Computed values

tetragonal Ca<sub>2</sub>OSe (P4/nmm) | r2SCAN meta-GGA | density ρ 3.53 g/cm^3 | E<sub>compound</sub> − E<sub>competing</sub> phases 74 meV atom⁻¹ | cohesive energy E<sub>c</sub> 5.08 eV/atom
rhombohedral Cr<sub>3</sub>SiTe<sub>3</sub> (R-3m) | r2SCAN meta-GGA | density ρ 6.16 g/cm^3 | E<sub>compound</sub> − E<sub>competing</sub> phases 542 meV atom⁻¹ | cohesive energy E<sub>c</sub> 3.00 eV/atom | total density of states (TDOS) at E<sub>F</sub> 0.49 per eV per atom
CaFe2O4-type NaRu<sub>2</sub>O<sub>4</sub>, NM calculation | r2SCAN meta-GGA | density ρ 6.59 g/cm^3 | cohesive energy E<sub>c</sub> 4.85 eV/atom | total density of states (TDOS) at E<sub>F</sub> 0.481 per eV per atom
BCoO6W (P-1) | r2SCAN+U | density ρ 5.88 g/cm^3 | E<sub>compound</sub> − E<sub>competing</sub> phases 126 meV atom⁻¹
tetragonal Sn<sub>3</sub>NbTe<sub>5</sub> (I-4) | r2SCAN+rVV10 | density ρ 6.55 g/cm^3 | E<sub>compound</sub> − E<sub>competing</sub> phases 119 meV atom⁻¹ | cohesive energy E<sub>c</sub> 3.55 eV/atom | total density of states (TDOS) at E<sub>F</sub> 0.44 per eV per atom
orthorhombic ZrNbWN<sub>5</sub> (Pnma) | r2SCAN meta-GGA | density ρ 6.92 g/cm^3 | cohesive energy E<sub>c</sub> 6.58 eV/atom
Al2Hf3N5 (R3m) | r2SCAN meta-GGA | density ρ 9.73 g/cm^3 | E<sub>compound</sub> − E<sub>competing</sub> phases 65 meV atom⁻¹ | cohesive energy E<sub>c</sub> 6.76 eV/atom | total density of states (TDOS) at E<sub>F</sub> 0.07 per eV per atom
orthorhombic BiScSe<sub>3</sub> (Fddd) | r2SCAN+rVV10 | density ρ 6.01 g/cm^3 | E<sub>compound</sub> − E<sub>competing</sub> phases 41 meV atom⁻¹ | cohesive energy E<sub>c</sub> 4.14 eV/atom
tetragonal ZrTcO<sub>4</sub> (P-42<sub>1</sub>m) | r2SCAN meta-GGA | density ρ 5.85 g/cm^3 | E<sub>compound</sub> − E<sub>competing</sub> phases 59 meV atom⁻¹ | cohesive energy E<sub>c</sub> 6.53 eV/atom
orthorhombic In<sub>3</sub>N (Cmc2<sub>1</sub>) | r2SCAN meta-GGA | density ρ 6.83 g/cm^3 | E<sub>compound</sub> − E<sub>competing</sub> phases 207 meV atom⁻¹ | cohesive energy E<sub>c</sub> 2.84 eV/atom | total density of states (TDOS) at E<sub>F</sub> 0.25 per eV per atom
YMn3O5 (R-3m) | r2SCAN meta-GGA | density ρ 4.81 g/cm^3 | E<sub>compound</sub> − E<sub>competing</sub> phases 27 meV atom⁻¹ | cohesive energy E<sub>c</sub> 5.62 eV/atom
monoclinic Cr<sub>6</sub>Se<sub>2</sub>S<sub>7</sub> (Cc) | r2SCAN+rVV10 | density ρ 4.37 g/cm^3 | E<sub>compound</sub> − E<sub>competing</sub> phases 58 meV atom⁻¹ | cohesive energy E<sub>c</sub> 4.25 eV/atom | total density of states (TDOS) at E<sub>F</sub> 0.29 per eV per atom
monoclinic Ag<sub>3</sub>GaI<sub>6</sub> (C2) | r2SCAN meta-GGA | density ρ 4.99 g/cm^3 | E<sub>compound</sub> − E<sub>competing</sub> phases 21 meV atom⁻¹ | cohesive energy E<sub>c</sub> 2.31 eV/atom
monoclinic TiBN<sub>2</sub> (P2<sub>1</sub>) | r2SCAN meta-GGA | density ρ 4.08 g/cm^3 | E<sub>compound</sub> − E<sub>competing</sub> phases 93 meV atom⁻¹ | cohesive energy E<sub>c</sub> 6.68 eV/atom | total density of states (TDOS) at E<sub>F</sub> 0.21 per eV per atom
KCu2Ni2S3 (P4mm) | r2SCAN meta-GGA | density ρ 4.74 g/cm^3 | cohesive energy E<sub>c</sub> 3.87 eV/atom | total density of states (TDOS) at E<sub>F</sub> 0.411 per eV per atom
tetragonal Sr<sub>3</sub>WTe<sub>5</sub> (I4/mcm) | r2SCAN meta-GGA | density ρ 5.79 g/cm^3 | E<sub>compound</sub> − E<sub>competing</sub> phases 355 meV atom⁻¹ | cohesive energy E<sub>c</sub> 3.79 eV/atom | total density of states (TDOS) at E<sub>F</sub> 0.20 per eV per atom